- ZrLi₂KCsSe₄ in P2, uniaxial strain ∥ [100]: -3%, transverse dimensions constant: r2SCAN meta-GGA wavenumber of the lowest-lying optical phonon at the Brillouin zone centre (negative if imaginary) 28.62 cm^-1, one-third of the trace of the high-frequency dielectric tensor 3.862, zero-frequency electronic refractive index (directional average) 1.965
- Ca₃AsBr₃ in Pm3̄m: DFT-LDA wavenumber of the lowest-lying optical phonon at the Brillouin zone centre (negative if imaginary) 36.76 cm^-1, one-third of the trace of the high-frequency dielectric tensor 5.712, zero-frequency electronic refractive index (directional average) 2.390, birefringence (ne − no) 0.000